Computed values

According to DFT-r2SCAN, Sc2MgIn5 (space group Pbam) has a plasma energy ħω_p of 4.62 eV, a Fermi-surface rms average of v$_{F}$ of 7.06 ×10⁵ m/s, a bulk resistivity × electron mean free path of 17.5 ×10⁻¹⁶ Ω m², an ω$_{p}$,min of 4.30 eV, a ħω_p (max) of 4.82 eV and a ρ$_{0λ}$ along the best axis of 15.4 ×10⁻¹⁶ Ω m².
At the DFT-r2SCAN level, Cu$_{2}$Ge$_{3}$Hf$_{3}$ (space group #63) shows a plasma energy ħω_p of 3.27 eV, a Fermi-surface rms average of v$_{F}$ of 3.95 ×10⁵ m/s, a bulk resistivity × electron mean free path of 19.4 ×10⁻¹⁶ Ω m², an ω$_{p}$,min of 2.98 eV, a ħω_p (max) of 3.60 eV and a ρ$_{0λ}$ along the best axis of 15.8 ×10⁻¹⁶ Ω m².
According to DFT-r2SCAN, PdZn8 (space group I4/mmm) has a plasma energy ħω_p of 7.91 eV, a Fermi-surface rms average of v$_{F}$ of 13.3 ×10⁵ m/s, a bulk resistivity × electron mean free path of 10.9 ×10⁻¹⁶ Ω m², an ω$_{p}$,min of 7.45 eV, a ħω_p (max) of 8.75 eV and a ρ$_{0λ}$ along the best axis of 9.30 ×10⁻¹⁶ Ω m².
At the DFT-r2SCAN level, Y5RhGa2 (space group Pbam) shows a plasma energy ħω_p of 2.04 eV, a Fermi-surface rms average of v$_{F}$ of 2.40 ×10⁵ m/s, a bulk resistivity × electron mean free path of 31.1 ×10⁻¹⁶ Ω m², an ω$_{p}$,min of 1.88 eV, a ħω_p (max) of 2.25 eV and a ρ$_{0λ}$ along the best axis of 26.9 ×10⁻¹⁶ Ω m².
At the DFT-r2SCAN level, W5RuIr6 (space group Immm) shows a plasma energy ħω_p of 4.90 eV, a Fermi-surface rms average of v$_{F}$ of 5.07 ×10⁵ m/s, a bulk resistivity × electron mean free path of 11.7 ×10⁻¹⁶ Ω m², an ω$_{p}$,min of 4.24 eV, a ħω_p (max) of 5.49 eV and a ρ$_{0λ}$ along the best axis of 9.30 ×10⁻¹⁶ Ω m².
According to DFT-r2SCAN, CuPd$_{3}$Si$_{4}$Sr$_{2}$ (space group #115) has a plasma energy ħω_p of 5.06 eV, a Fermi-surface rms average of v$_{F}$ of 6.62 ×10⁵ m/s, a bulk resistivity × electron mean free path of 13.4 ×10⁻¹⁶ Ω m², an ω$_{p}$,min of 3.93 eV, a ħω_p (max) of 5.53 eV and a ρ$_{0λ}$ along the best axis of 10.7 ×10⁻¹⁶ Ω m².
According to DFT-r2SCAN, AuCu$_{2}$Y$_{5}$ (space group #140) has a plasma energy ħω_p of 1.90 eV, a Fermi-surface rms average of v$_{F}$ of 1.82 ×10⁵ m/s, a bulk resistivity × electron mean free path of 27.0 ×10⁻¹⁶ Ω m², an ω$_{p}$,min of 1.52 eV, a ħω_p (max) of 2.06 eV and a ρ$_{0λ}$ along the best axis of 23.2 ×10⁻¹⁶ Ω m².
According to DFT-r2SCAN, CIrRu$_{2}$Sc (space group #123) has a plasma energy ħω_p of 4.20 eV, a Fermi-surface rms average of v$_{F}$ of 5.60 ×10⁵ m/s, a bulk resistivity × electron mean free path of 15.9 ×10⁻¹⁶ Ω m², an ω$_{p}$,min of 3.69 eV, a ħω_p (max) of 4.44 eV and a ρ$_{0λ}$ along the best axis of 14.5 ×10⁻¹⁶ Ω m².
According to DFT-r2SCAN, C$_{2}$Hf$_{4}$InMg (space group #187) has a plasma energy ħω_p of 4.09 eV, a Fermi-surface rms average of v$_{F}$ of 5.74 ×10⁵ m/s, a bulk resistivity × electron mean free path of 18.1 ×10⁻¹⁶ Ω m², an ω$_{p}$,min of 1.59 eV, a ħω_p (max) of 4.88 eV and a ρ$_{0λ}$ along the best axis of 13.2 ×10⁻¹⁶ Ω m².
According to DFT-r2SCAN, La$_{3}$OSi$_{2}$ (space group #15) has a plasma energy ħω_p of 1.84 eV, a Fermi-surface rms average of v$_{F}$ of 2.47 ×10⁵ m/s, a bulk resistivity × electron mean free path of 37.9 ×10⁻¹⁶ Ω m², an ω$_{p}$,min of 1.39 eV, a ħω_p (max) of 2.05 eV and a ρ$_{0λ}$ along the best axis of 31.1 ×10⁻¹⁶ Ω m².
According to DFT-r2SCAN, MgZn2Ga2 (space group I4/mmm) has a plasma energy ħω_p of 7.40 eV, a Fermi-surface rms average of v$_{F}$ of 13.5 ×10⁵ m/s, a bulk resistivity × electron mean free path of 12.7 ×10⁻¹⁶ Ω m², an ω$_{p}$,min of 4.28 eV, a ħω_p (max) of 8.55 eV and a ρ$_{0λ}$ along the best axis of 9.79 ×10⁻¹⁶ Ω m².
At the DFT-r2SCAN level, Ba$_{2}$Ge$_{4}$PtZn$_{3}$ (space group #115) shows a plasma energy ħω_p of 4.42 eV, a Fermi-surface rms average of v$_{F}$ of 7.12 ×10⁵ m/s, a bulk resistivity × electron mean free path of 19.3 ×10⁻¹⁶ Ω m², an ω$_{p}$,min of 2.68 eV, a ħω_p (max) of 5.07 eV and a ρ$_{0λ}$ along the best axis of 14.6 ×10⁻¹⁶ Ω m².
At the DFT-r2SCAN level, GeO$_{4}$Rh (space group #65) shows a plasma energy ħω_p of 0.85 eV, a Fermi-surface rms average of v$_{F}$ of 1.61 ×10⁵ m/s, a bulk resistivity × electron mean free path of 117 ×10⁻¹⁶ Ω m², an ω$_{p}$,min of 0.71 eV, a ħω_p (max) of 1.06 eV and a ρ$_{0λ}$ along the best axis of 84.2 ×10⁻¹⁶ Ω m².
At the DFT-r2SCAN level, PtSrZn$_{4}$ (space group #187) shows a plasma energy ħω_p of 5.58 eV, a Fermi-surface rms average of v$_{F}$ of 6.58 ×10⁵ m/s, a bulk resistivity × electron mean free path of 11.7 ×10⁻¹⁶ Ω m², an ω$_{p}$,min of 4.75 eV, a ħω_p (max) of 6.96 eV and a ρ$_{0λ}$ along the best axis of 7.95 ×10⁻¹⁶ Ω m².
According to DFT-r2SCAN, ordered CaZn$_{2}$Ge$_{1.5}$Si$_{0.5}$ (space group #115) has a plasma energy ħω_p of 5.02 eV, a Fermi-surface rms average of v$_{F}$ of 10.1 ×10⁵ m/s, a bulk resistivity × electron mean free path of 21.8 ×10⁻¹⁶ Ω m², an ω$_{p}$,min of 1.63 eV, a ħω_p (max) of 6.04 eV and a ρ$_{0λ}$ along the best axis of 15.5 ×10⁻¹⁶ Ω m².
According to DFT-r2SCAN, CaCu$_{4}$Mg (space group #216) has a plasma energy ħω_p of 5.76 eV, a Fermi-surface rms average of v$_{F}$ of 6.05 ×10⁵ m/s and a bulk resistivity × electron mean free path of 9.81 ×10⁻¹⁶ Ω m².
At the DFT-r2SCAN level, Ba2ZnSn (space group P21/m) shows a plasma energy ħω_p of 0.76 eV, a Fermi-surface rms average of v$_{F}$ of 2.31 ×10⁵ m/s, a bulk resistivity × electron mean free path of 217 ×10⁻¹⁶ Ω m², an ω$_{p}$,min of 0.56 eV, a ħω_p (max) of 1.02 eV and a ρ$_{0λ}$ along the best axis of 130 ×10⁻¹⁶ Ω m².
At the DFT-r2SCAN level, B$_{4}$ErRe (space group #55) shows a plasma energy ħω_p of 2.56 eV, a Fermi-surface rms average of v$_{F}$ of 3.19 ×10⁵ m/s, a bulk resistivity × electron mean free path of 26.0 ×10⁻¹⁶ Ω m², an ω$_{p}$,min of 1.96 eV, a ħω_p (max) of 2.93 eV and a ρ$_{0λ}$ along the best axis of 20.0 ×10⁻¹⁶ Ω m².
According to DFT-r2SCAN, GeHf$_{2}$Rh (space group #11) has a plasma energy ħω_p of 3.72 eV, a Fermi-surface rms average of v$_{F}$ of 3.67 ×10⁵ m/s, a bulk resistivity × electron mean free path of 14.1 ×10⁻¹⁶ Ω m², an ω$_{p}$,min of 3.25 eV, a ħω_p (max) of 3.99 eV and a ρ$_{0λ}$ along the best axis of 12.7 ×10⁻¹⁶ Ω m².
According to DFT-r2SCAN, AgCa$_{2}$Ge$_{3}$Zn$_{4}$ (space group #115) has a plasma energy ħω_p of 4.37 eV, a Fermi-surface rms average of v$_{F}$ of 7.66 ×10⁵ m/s, a bulk resistivity × electron mean free path of 21.1 ×10⁻¹⁶ Ω m², an ω$_{p}$,min of 2.77 eV, a ħω_p (max) of 4.98 eV and a ρ$_{0λ}$ along the best axis of 16.5 ×10⁻¹⁶ Ω m².
At the DFT-r2SCAN level, CuSnY (space group #194) shows a plasma energy ħω_p of 2.98 eV, a Fermi-surface rms average of v$_{F}$ of 5.28 ×10⁵ m/s, a bulk resistivity × electron mean free path of 31.5 ×10⁻¹⁶ Ω m², an ω$_{p}$,min of 2.15 eV, a ħω_p (max) of 3.32 eV and a ρ$_{0λ}$ along the best axis of 26.4 ×10⁻¹⁶ Ω m².
According to DFT-r2SCAN, Au$_{3}$NiZn (space group #63) has a plasma energy ħω_p of 6.48 eV, a Fermi-surface rms average of v$_{F}$ of 7.47 ×10⁵ m/s, a bulk resistivity × electron mean free path of 9.35 ×10⁻¹⁶ Ω m², an ω$_{p}$,min of 5.83 eV, a ħω_p (max) of 6.86 eV and a ρ$_{0λ}$ along the best axis of 8.77 ×10⁻¹⁶ Ω m².
At the DFT-r2SCAN level, BRh$_{6}$Sn$_{4}$ (space group #194) shows a plasma energy ħω_p of 2.60 eV, a Fermi-surface rms average of v$_{F}$ of 4.46 ×10⁵ m/s, a bulk resistivity × electron mean free path of 34.8 ×10⁻¹⁶ Ω m², an ω$_{p}$,min of 2.02 eV, a ħω_p (max) of 3.47 eV and a ρ$_{0λ}$ along the best axis of 22.2 ×10⁻¹⁶ Ω m².
At the DFT-r2SCAN level, MgPt$_{5}$Sc$_{4}$ (space group #123) shows a plasma energy ħω_p of 6.37 eV, a Fermi-surface rms average of v$_{F}$ of 7.62 ×10⁵ m/s, a bulk resistivity × electron mean free path of 9.53 ×10⁻¹⁶ Ω m², an ω$_{p}$,min of 5.81 eV, a ħω_p (max) of 6.63 eV and a ρ$_{0λ}$ along the best axis of 8.95 ×10⁻¹⁶ Ω m².
According to DFT-r2SCAN, Ge$_{2}$Pr$_{3}$Ru$_{2}$ (space group #57) has a plasma energy ħω_p of 1.81 eV, a Fermi-surface rms average of v$_{F}$ of 2.85 ×10⁵ m/s, a bulk resistivity × electron mean free path of 46.2 ×10⁻¹⁶ Ω m², an ω$_{p}$,min of 1.20 eV, a ħω_p (max) of 2.51 eV and a ρ$_{0λ}$ along the best axis of 26.3 ×10⁻¹⁶ Ω m².
At the r2SCAN+rVV10 level, Ag$_{3}$AlTe$_{4}$ (space group #121) shows a plasma energy ħω_p of 2.92 eV, a Fermi-surface rms average of v$_{F}$ of 3.72 ×10⁵ m/s, a bulk resistivity × electron mean free path of 24.0 ×10⁻¹⁶ Ω m², an ω$_{p}$,min of 2.90 eV, a ħω_p (max) of 2.97 eV and a ρ$_{0λ}$ along the best axis of 23.4 ×10⁻¹⁶ Ω m².
At the DFT-r2SCAN level, Co$_{8}$NiZr$_{3}$ (space group #160) shows a plasma energy ħω_p of 2.21 eV, a Fermi-surface rms average of v$_{F}$ of 1.71 ×10⁵ m/s, a bulk resistivity × electron mean free path of 22.4 ×10⁻¹⁶ Ω m², an ω$_{p}$,min of 1.72 eV, a ħω_p (max) of 2.42 eV and a ρ$_{0λ}$ along the best axis of 20.6 ×10⁻¹⁶ Ω m².
At the r2SCAN+rVV10 level, S$_{3}$Sb$_{4}$ (space group #166) shows a plasma energy ħω_p of 1.18 eV, a Fermi-surface rms average of v$_{F}$ of 3.92 ×10⁵ m/s, a bulk resistivity × electron mean free path of 145 ×10⁻¹⁶ Ω m², an ω$_{p}$,min of 0.37 eV, a ħω_p (max) of 1.42 eV and a ρ$_{0λ}$ along the best axis of 101 ×10⁻¹⁶ Ω m².
At the DFT-r2SCAN level, Ti13Ge3 (space group Pmm2) shows a plasma energy ħω_p of 1.37 eV, a Fermi-surface rms average of v$_{F}$ of 1.21 ×10⁵ m/s, a bulk resistivity × electron mean free path of 34.4 ×10⁻¹⁶ Ω m², an ω$_{p}$,min of 1.22 eV, a ħω_p (max) of 1.56 eV and a ρ$_{0λ}$ along the best axis of 26.9 ×10⁻¹⁶ Ω m².
According to DFT-r2SCAN, CoHoSi (space group #62) has a plasma energy ħω_p of 2.22 eV, a Fermi-surface rms average of v$_{F}$ of 2.11 ×10⁵ m/s, a bulk resistivity × electron mean free path of 22.6 ×10⁻¹⁶ Ω m², an ω$_{p}$,min of 1.91 eV, a ħω_p (max) of 2.53 eV and a ρ$_{0λ}$ along the best axis of 18.2 ×10⁻¹⁶ Ω m².
At the DFT-r2SCAN level, Sc4CuAl3 (space group P4/mmm) shows a plasma energy ħω_p of 3.30 eV, a Fermi-surface rms average of v$_{F}$ of 3.47 ×10⁵ m/s, a bulk resistivity × electron mean free path of 18.5 ×10⁻¹⁶ Ω m², an ω$_{p}$,min of 3.29 eV, a ħω_p (max) of 3.31 eV and a ρ$_{0λ}$ along the best axis of 17.2 ×10⁻¹⁶ Ω m².
According to DFT-r2SCAN, Fe$_{2}$InLa (space group #51) has a plasma energy ħω_p of 3.14 eV, a Fermi-surface rms average of v$_{F}$ of 3.17 ×10⁵ m/s, a bulk resistivity × electron mean free path of 18.7 ×10⁻¹⁶ Ω m², an ω$_{p}$,min of 2.75 eV, a ħω_p (max) of 3.37 eV and a ρ$_{0λ}$ along the best axis of 16.3 ×10⁻¹⁶ Ω m².